DFT results

Compound, Symmetry, System, Method, Remark, r2SCAN energy of O2 fragments coadsorbed on neighboring sites [eV]
tetragonal Pt2Ge, "I4/mmm, No. 139", (001) face, r2SCAN, "on (001), next to Ge and Pt", -0.66